Computed values

1. zinc blende Si0.5Ge0.5, P incorporated on the Si sublattice adjacent to a H interstitial defect, an ordered alloy, charge +1, spin 1/2, about C3v symmetry, nucleus: Ge with 4 Si at 2.39 to 2.40 Å, 3.62 Å from the atom with the most spin, mean of 3 alike: HSE06 hybrid DFT (remark: this charge is never the stable one; the isotropic part lacks core polarization) isotropic hyperfine coupling A_iso of the ⁷³Ge nucleus -11.7 MHz, ⁷³Ge axial hyperfine parameter b (defined by A∥ = a + 2b) -0.99 MHz
2. α-quartz GeO2 (P3121, #152), B incorporated on the Ge sublattice, charge 0, spin 1/2, about C1 symmetry, nucleus: Ge with 4 O at 1.74 Å, 4.43 Å from the atom with the most spin: r2SCAN on HSE06 geometries (remark: the isotropic part lacks core polarization) isotropic hyperfine coupling A_iso of the ⁷³Ge nucleus 0.88 MHz, ⁷³Ge axial hyperfine parameter b (defined by A∥ = a + 2b) -0.03 MHz
3. Ge, Ge vacancy adjacent to a Ge vacancy, at the measured lattice, charge -3, spin 1/2, about C1 symmetry, nucleus: Ge with 3 Ge at 2.49 to 2.52 Å, with the most spin: r2SCAN on HSE06 geometries (remark: probably depends on the cell's size; sensitive to the k-mesh; rough, as it's sensitive to the k-mesh; the isotropic part lacks core polarization) isotropic hyperfine coupling A_iso of the ⁷³Ge nucleus -178 MHz, ⁷³Ge axial hyperfine parameter b (defined by A∥ = a + 2b) -6.13 MHz